According to r²SCAN+rVV10, IrSc6O12 (R-3, No. 148) has a density ρ of 5.10 g/cc, an energy above the lowest-energy combination of other phases of -2 meV atom⁻¹ and a cohesive energy (E_coh) of 6.76 eV per atom.
According to r2SCAN, Hf2ZrP (P42/n) has a density ρ of 10.38 g/cc, an energy above the lowest-energy combination of other phases of -13 meV atom⁻¹, a cohesive energy (E_coh) of 6.35 eV per atom and a density of states at the Fermi energy of 0.60 per eV per atom.
At the r2SCAN level, Ru3Mn7 (P21, No. 4) shows a density ρ of 7.91 g/cc, an energy above the lowest-energy combination of other phases of 32 meV atom⁻¹, a cohesive energy (E_coh) of 4.26 eV per atom and a density of states at the Fermi energy of 0.48 per eV per atom.
At the HSE06 level, AlCuOSe (P4/nmm, No. 129) shows a density ρ of 5.71 g/cc and an energy above the lowest-energy combination of other phases of 443 meV atom⁻¹.
According to r2SCAN, Ti3Rh2Cd3 (P4/mmm) has a density ρ of 8.23 g/cc, an energy above the lowest-energy combination of other phases of 32 meV atom⁻¹, a cohesive energy (E_coh) of 3.94 eV per atom and a density of states at the Fermi energy of 0.43 per eV per atom.
According to r2SCAN, MoBi16Y15O48 (R3, No. 146) has a density ρ of 7.32 g/cc, an energy above the lowest-energy combination of other phases of 95 meV atom⁻¹ and a cohesive energy (E_coh) of 5.46 eV per atom.
According to r2SCAN, PdTe5 (P-3m1, No. 164) has a density ρ of 7.19 g/cc, an energy above the lowest-energy combination of other phases of 67 meV atom⁻¹, a cohesive energy (E_coh) of 2.68 eV per atom and a density of states at the Fermi energy of 0.39 per eV per atom.
According to r2SCAN, B3 aluminum monophosphide has a density ρ of 2.34 g/cc, an energy above the lowest-energy combination of other phases of -589 meV atom⁻¹ and a cohesive energy (E_coh) of 4.24 eV per atom. Experimentally, it has a density of 2.401 g/cm³ (zincblende) and a cohesive energy of 198 kcal/mol (zincblende).
According to r2SCAN, Al5Co6Mn (P-3m1, No. 164) has a density ρ of 6.60 g/cc, an energy above the lowest-energy combination of other phases of 9 meV atom⁻¹, a cohesive energy (E_coh) of 4.60 eV per atom and a density of states at the Fermi energy of 0.42 per eV per atom.
At the r²SCANh level, SnZn15Si16As16P16 (C2, No. 5) (without spin polarization) shows a density ρ of 4.14 g/cc.
According to r2SCAN, In3Ag2Rb (Cmcm, No. 63) has a density ρ of 6.65 g/cc, an energy above the lowest-energy combination of other phases of 20 meV atom⁻¹, a cohesive energy (E_coh) of 2.43 eV per atom and a density of states at the Fermi energy of 0.46 per eV per atom.
At the r2SCAN level, WNbTa (Fmm2, No. 42) shows a density ρ of 14.73 g/cc, an energy above the lowest-energy combination of other phases of 45 meV atom⁻¹, a cohesive energy (E_coh) of 7.48 eV per atom and a density of states at the Fermi energy of 0.93 per eV per atom.